formula, space group, system, functional, EA [eV]
rhombohedral SnGeSeTe (11-20), "R3m, No. 160", 8.4 Å thick film, WC, 4.06